Relaxed structures from a DFT study of the reaction Ga(CH3)3(g) → Ga(CH3)2* + CH3* (dissociative adsorption; Ga(CH3)2 goes to the N atom and CH3 to the In atom) at two bonded surface atoms (bare In and bare N) on clean InN(11-20)

They can include metastable forms and reference structures, such as a clean host or a free molecule. Learned potentials proposed many of the starting structures, and made any amorphous part.

A slab (C3GaH25In40N40), relaxed in r2SCAN+rVV10 with the first 32 atoms held:
109
Lattice="12.2549 0 0 0 11.4112 0 0 0 25" pbc="T T F"
H 4.277 2.294 6
H 10.405 2.294 6
H 1.85 5.147 6
H 7.978 5.147 6
H 4.277 8 6
H 10.405 8 6
H 1.85 10.852 6
H 7.978 10.852 6
H 1.5 2.487 6.607
H 7.627 2.487 6.607
H 4.628 5.34 6.607
H 10.755 5.34 6.607
H 1.5 8.193 6.607
H 7.627 8.193 6.607
H 4.628 11.046 6.607
H 10.755 11.046 6.607
In 1.021 0 7.436
In 7.149 0 7.436
N 1.021 2.165 7.436
N 7.149 2.165 7.436
In 5.106 2.853 7.436
In 11.234 2.853 7.436
N 5.106 5.018 7.436
N 11.234 5.018 7.436
In 1.021 5.706 7.436
In 7.149 5.706 7.436
N 1.021 7.87 7.436
N 7.149 7.87 7.436
In 5.106 8.558 7.436
In 11.234 8.558 7.436
N 5.106 10.723 7.436
N 11.234 10.723 7.436
In 4.056 0.036 9.194
In 10.186 0.037 9.194
N 4.113 2.202 9.231
N 10.24 2.2 9.229
In 2.071 2.895 9.192
In 8.2 2.889 9.192
N 2.012 5.057 9.236
N 8.139 5.052 9.23
In 4.054 5.746 9.2
In 10.183 5.744 9.193
N 4.119 7.907 9.238
N 10.238 7.906 9.227
In 2.074 8.593 9.195
In 8.198 8.598 9.192
N 2.017 10.757 9.227
N 8.144 10.76 9.228
In 1.009 0.041 10.977
In 7.128 0.044 10.972
N 1.05 2.209 10.962
N 7.169 2.212 10.962
In 5.124 2.899 10.975
In 11.258 2.896 10.974
N 5.075 5.068 10.992
N 11.204 5.062 10.963
In 0.998 5.75 10.993
In 7.124 5.76 10.967
N 1.05 7.917 10.966
N 7.167 7.922 10.959
In 5.119 8.605 11
In 11.256 8.6 10.973
N 5.08 10.773 10.968
N 11.217 10.768 10.96
N 8.146 5.044 12.749
N 10.214 7.9 12.745
N 8.172 10.76 12.746
In 4.07 0.036 12.788
In 10.202 0.035 12.777
N 4.089 2.208 12.764
N 10.225 2.194 12.752
In 2.053 2.895 12.78
In 8.202 2.885 12.769
N 2.017 5.056 12.778
In 10.191 5.742 12.781
In 4.032 5.761 12.78
N 4.099 7.914 12.792
In 2.055 8.587 12.794
In 8.188 8.601 12.774
N 2.043 10.752 12.759
In 0.834 0.156 14.327
In 6.991 0.164 14.324
In 5.307 2.96 14.332
In 11.407 3.023 14.337
In 7 5.897 14.313
In 11.412 8.719 14.321
In 0.84 5.847 14.413
In 5.253 8.745 14.417
N 1.052 2.194 14.53
N 7.22 2.211 14.544
N 11.165 5.057 14.538
N 1.053 7.909 14.547
N 7.178 7.928 14.516
N 11.185 10.76 14.542
N 5.071 5.038 14.555
N 5.078 10.805 14.553
H 2.108 4.218 15.651
H 3.748 7.822 15.904
Ga 4.355 5.391 16.426
H 1.87 5.885 16.435
C 2.397 4.915 16.452
H 5.459 7.78 16.608
C 4.435 7.388 16.656
H 6.59 4.411 17.34
H 5.326 3.19 17.429
H 2.056 4.43 17.37
C 5.528 4.26 17.559
H 4.026 7.739 17.608
H 5.379 4.476 18.62

A slab (C3GaH25In40N40), relaxed in r2SCAN+rVV10 with the first 32 atoms held:
109
Lattice="12.2549 0 0 0 11.4112 0 0 0 25" pbc="T T F"
H 4.277 2.294 6
H 10.405 2.294 6
H 1.85 5.147 6
H 7.978 5.147 6
H 4.277 8 6
H 10.405 8 6
H 1.85 10.852 6
H 7.978 10.852 6
H 1.5 2.487 6.607
H 7.627 2.487 6.607
H 4.628 5.34 6.607
H 10.755 5.34 6.607
H 1.5 8.193 6.607
H 7.627 8.193 6.607
H 4.628 11.046 6.607
H 10.755 11.046 6.607
In 1.021 0 7.436
In 7.149 0 7.436
N 1.021 2.165 7.436
N 7.149 2.165 7.436
In 5.106 2.853 7.436
In 11.234 2.853 7.436
N 5.106 5.018 7.436
N 11.234 5.018 7.436
In 1.021 5.706 7.436
In 7.149 5.706 7.436
N 1.021 7.87 7.436
N 7.149 7.87 7.436
In 5.106 8.558 7.436
In 11.234 8.558 7.436
N 5.106 10.723 7.436
N 11.234 10.723 7.436
In 4.055 0.036 9.193
In 10.184 0.037 9.195
N 4.111 2.201 9.228
N 10.239 2.2 9.23
In 2.07 2.893 9.193
In 8.199 2.891 9.194
N 2.015 5.056 9.234
N 8.14 5.054 9.233
In 4.057 5.747 9.196
In 10.183 5.744 9.194
N 4.116 7.908 9.235
N 10.239 7.906 9.228
In 2.073 8.594 9.195
In 8.197 8.597 9.195
N 2.015 10.757 9.229
N 8.143 10.76 9.229
In 1.004 0.044 10.977
In 7.129 0.046 10.974
N 1.046 2.212 10.962
N 7.17 2.215 10.965
In 5.124 2.897 10.972
In 11.252 2.894 10.978
N 5.083 5.065 10.976
N 11.207 5.06 10.964
In 0.998 5.749 10.984
In 7.132 5.757 10.98
N 1.042 7.915 10.964
N 7.17 7.92 10.963
In 5.123 8.608 10.992
In 11.25 8.603 10.978
N 5.081 10.776 10.964
N 11.211 10.77 10.965
In 4.068 0.032 12.787
In 10.196 0.035 12.784
N 4.084 2.204 12.755
N 10.217 2.196 12.759
In 2.051 2.89 12.786
In 8.191 2.884 12.783
N 8.163 5.044 12.762
N 2.03 5.052 12.769
In 10.2 5.741 12.783
In 4.047 5.766 12.759
N 4.095 7.916 12.77
N 10.208 7.9 12.752
In 2.058 8.591 12.782
In 8.177 8.603 12.786
N 2.038 10.751 12.755
N 8.166 10.762 12.752
In 0.833 0.149 14.328
In 6.97 0.158 14.327
In 5.286 2.976 14.325
In 11.407 3.019 14.34
In 7.033 5.897 14.349
In 11.403 8.714 14.33
In 0.85 5.865 14.371
In 5.236 8.726 14.412
N 1.044 2.185 14.525
N 7.194 2.207 14.549
N 5.098 5.054 14.502
N 11.193 5.059 14.543
N 1.054 7.912 14.542
N 7.171 7.937 14.533
N 11.184 10.753 14.546
N 5.063 10.789 14.552
H 3.396 7.819 15.671
H 2.183 4.312 15.943
Ga 4.502 5.495 16.403
C 4.05 7.458 16.482
H 4.97 8.055 16.611
C 2.947 4.298 16.736
H 3.225 3.239 16.808
H 6.648 4.148 17.074
H 6.967 5.893 17.128
C 6.218 5.117 17.353
H 3.471 7.703 17.38
H 2.441 4.552 17.672
H 6.119 5.119 18.442

A slab (C3GaH25In40N40), relaxed in r2SCAN+rVV10 with the first 32 atoms held:
109
Lattice="12.2549 0 0 0 11.4112 0 0 0 25" pbc="T T F"
H 4.277 2.294 6
H 10.405 2.294 6
H 1.85 5.147 6
H 7.978 5.147 6
H 4.277 8 6
H 10.405 8 6
H 1.85 10.852 6
H 7.978 10.852 6
H 1.5 2.487 6.607
H 7.627 2.487 6.607
H 4.628 5.34 6.607
H 10.755 5.34 6.607
H 1.5 8.193 6.607
H 7.627 8.193 6.607
H 4.628 11.046 6.607
H 10.755 11.046 6.607
In 1.021 0 7.436
In 7.149 0 7.436
N 1.021 2.165 7.436
N 7.149 2.165 7.436
In 5.106 2.853 7.436
In 11.234 2.853 7.436
N 5.106 5.018 7.436
N 11.234 5.018 7.436
In 1.021 5.706 7.436
In 7.149 5.706 7.436
N 1.021 7.87 7.436
N 7.149 7.87 7.436
In 5.106 8.558 7.436
In 11.234 8.558 7.436
N 5.106 10.723 7.436
N 11.234 10.723 7.436
In 4.058 0.05 9.194
In 10.183 0.04 9.193
N 4.121 2.213 9.242
N 10.238 2.201 9.226
In 2.075 2.888 9.197
In 8.195 2.887 9.192
N 2.013 5.053 9.233
N 8.142 5.052 9.225
In 4.055 5.735 9.2
In 10.183 5.744 9.19
N 4.113 7.898 9.23
N 10.238 7.906 9.229
In 2.073 8.597 9.194
In 8.198 8.599 9.194
N 2.018 10.76 9.23
N 8.143 10.758 9.229
N 7.163 2.202 10.946
In 1.006 0.047 10.978
In 7.122 0.039 10.974
N 1.044 2.214 10.969
In 5.122 2.889 11.025
In 11.25 2.897 10.973
N 5.077 5.064 10.991
N 11.211 5.066 10.958
In 1.003 5.751 10.982
In 7.12 5.763 10.953
N 1.05 7.92 10.969
N 7.166 7.926 10.966
In 5.114 8.605 10.979
In 11.256 8.605 10.972
N 5.072 10.77 10.968
N 11.214 10.771 10.962
N 10.196 2.205 12.738
N 8.159 5.04 12.715
In 10.188 0.048 12.771
In 4.064 0.063 12.783
N 4.097 2.225 12.793
In 2.061 2.886 12.791
In 8.148 2.88 12.772
N 2.015 5.053 12.78
In 4.039 5.727 12.775
In 10.187 5.744 12.764
N 4.089 7.888 12.77
N 10.216 7.904 12.751
In 2.059 8.602 12.792
In 8.192 8.598 12.784
N 2.037 10.764 12.768
N 8.164 10.753 12.753
In 0.83 0.184 14.33
In 7.001 0.211 14.329
In 11.377 3.024 14.317
In 7.025 5.837 14.292
In 0.793 5.877 14.345
In 5.314 8.745 14.301
In 11.407 8.749 14.318
N 1.031 2.226 14.55
N 7.151 2.255 14.509
N 5.09 5.039 14.547
N 11.145 5.063 14.54
N 1.044 7.922 14.542
N 7.189 7.876 14.542
N 5.101 10.774 14.521
N 11.179 10.786 14.542
In 5.105 2.792 14.648
H 2.042 4.538 15.962
Ga 4.443 5.231 16.315
H 2.989 2.364 16.384
H 2.149 6.321 16.385
C 4.07 2.319 16.526
C 2.505 5.306 16.6
H 4.362 1.283 16.711
H 4.356 2.895 17.412
H 6.668 4.813 17.469
H 6.265 6.533 17.523
H 2.217 5.07 17.626
C 5.855 5.525 17.636
H 5.505 5.412 18.662
